Calculated properties

| Compound | Symmetry | Case | Theory | Nearest-neighbor Pt-O distance (charge state +5) [Å] | Nearest-neighbor Pt-O distance (charge state +4) [Å] | Nearest-neighbor Pt-O distance (charge state +2) [Å] |
|---|---|---|---|---|---|---|
| Aurivillius-phase SrBi2Ta2O9 | Cmc21 | platinum at an interstitial site (Pt_i) | r2SCAN | 1.95 | 2.01 | 2.01 |